DFT results

Within HSE06, a Ge-on-Ga substitution neighboring the N vacancy in wurtzite gallium nitride (+1 charge state, S = 1/2, near-C3v symmetry) is found to have a net spin on all the Ga atoms of 0.32 electrons, a net spin on all the Ge atoms of 0.30 electrons and a net spin on all the N atoms of 0.37 electrons.